terbium silver antimonide Tb$_{5}$Ag$_{2}$Sb (Fmmm, #69), (311) surface plane
functional: r²SCAN+rVV10
E$_{vac}$ − E$_{F}$: 3.04 eV

calcium niobium molybdenum oxide Ca$_{8}$NbMo$_{7}$O$_{32}$ (P-4, #81)
functional: r²SCAN+U
formation enthalpy: -2.68 eV/atom

RhAs$_{11}$S$_{12}$Br$_{12}$ (P1, #1)
functional: HSE06+D3
magnetic moment per atom: 0.00 μB per atom

zirconium nickel phosphide ZrNi$_{3}$P$_{3}$ (I4/mmm, #139), (105) surface plane, non-spin-polarized
functional: r²SCAN
E$_{vac}$ − E$_{F}$: 4.84 eV

zirconium tungsten rhenium silicide Zr$_{5}$W$_{3}$Re$_{4}$Si$_{6}$ (Amm2, #38)
functional: r²SCAN
calculated density: 11.17 g/cc
decomposition energy (negative if stable): 43 meV per atom
cohesive energy (E$_{coh}$): 6.80 eV/atom
density of states at the Fermi energy: 0.25 per eV per atom

thallium niobium vanadium oxide Tl$_{2}$NbV$_{5}$O$_{16}$ (P-1, #2)
functional: r²SCAN
formation enthalpy: -2.39 eV/atom

Co$_{5}$Ge$_{2}$Sb (I4/mcm, #140)
functional: r²SCAN
bulk modulus K: 144 GPa

Pd-Cu compound Pd$_{2}$Cu (P-3m1, #164)
functional: revTPSS
calculated density: 11.25 g/cc
density of states at the Fermi energy: 1.17 per eV per atom

Sc-Mg-Pt compound ScMgPt$_{2}$ (Fm-3m, #225)
functional: r²SCAN
calculated density: 11.45 g/cc
decomposition energy (negative if stable): 13 meV per atom
cohesive energy (E$_{coh}$): 5.40 eV/atom
density of states at the Fermi energy: 0.48 per eV per atom

Ta-Ir-Ga compound Ta$_{10}$Ir$_{2}$Ga$_{3}$ (Pnnm, #58)
functional: r²SCAN
shear modulus G: 110 GPa
tensile modulus: 282 GPa

lithium tungsten nitride Li$_{9}$W$_{11}$N$_{20}$ (C2/m, #12)
functional: r²SCAN
magnetic moment per atom: 0.00 μB per atom

NaCaZnSiC$_{6}$ (P3m1, #156)
functional: r²SCAN
magnetic moment per atom: 0.00 μB per atom

NaCo2Si4 (R-3m)
functional: r²SCAN
bulk modulus K: 65 GPa

calcium zinc oxide Ca$_{2}$ZnO$_{3}$ (Cmc2$_{1}$, #36), (310) surface plane
functional: r²SCAN
specific surface energy: 0.80 J m⁻²

Ti-Nb-Pt compound Ti$_{4}$Nb$_{4}$Pt$_{9}$ (I4mm, #107)
functional: GGA-PBEsol
shear modulus G: 105 GPa
tensile modulus: 275 GPa

Rb4Lu3BiO8 (P63/mmc)
functional: G0W0@r²SCAN
computed E$_{g}$ (G0W0): 4.44 eV